crystal; case; method; remark; electronic adsorption energy ΔE_ads, exothermic negative [eV]
MeOH adsorbed on α-cristobalite SiO2(101) with 4.9 Si-CH3 per nm²; undissociated, 0.61 molecules/nm²; rev-vdW-DF2//r²SCAN+rVV10; not checked against measurements; -0.34
EtSH adsorbed on Si0.5Ge0.5(100)-(2×1), with one H on each dimer atom; undissociated, 0.82 molecules/nm²; RPA+rSE@PBEsol//r²SCAN+rVV10; "not checked against measurements; one random arrangement of the alloy"; -0.30